PdAgTe [P4/nmm, no. 129]
functional: r²SCAN
dNN(Pd–Te): 2.78 Å
dNN(Ag–Te): 2.84 Å

CaBa4B3N6 [Im-3m, no. 229]
functional: r²SCAN
dNN(B–N): 1.36 Å
dNN(Ca–N): 2.59 Å
dNN(Ba–N): 2.86 Å

AgLaCaTe3 [P2_1/m, no. 11]
functional: r2SCAN+rVV10
dNN(Ag–Te): 2.82 Å
dNN(La–Te): 3.18 Å
dNN(Ca–Te): 3.23 Å

FeMnSi [Pnma, no. 62]
functional: r²SCAN
dNN(Fe–Si): 2.30 Å
dNN(Mn–Si): 2.48 Å

AgMg5Y [Cmcm, no. 63]
functional: r²SCAN
dNN(Mg–Ag): 2.73 Å
dNN(Y–Ag): 2.99 Å
closest Mg–Mg contact distance: 3.00 Å

Co2Mn5Cr [I4/mmm, no. 139]
functional: r²SCAN
dNN(Cr–Mn): 2.56 Å
dNN(Mn–Co): 2.56 Å
closest Mn–Mn contact distance: 2.56 Å

Zn2AuCaSi [I4mm, no. 107]
functional: r²SCAN
dNN(Au–Si): 2.44 Å
dNN(Zn–Si): 2.48 Å
dNN(Ca–Au): 3.16 Å

A15 PdV3
functional: r²SCAN
closest V–V contact distance: 2.40 Å
dNN(V–Pd): 2.68 Å